First-principles data

| Crystal | Symmetry | System | Functional | Calculated G0W0 direct quasiparticle gap [eV] |
|---|---|---|---|---|
| Hf3GeO8 | I-42m | gap: G0W0 | G0W0@r2SCAN | 7.12 |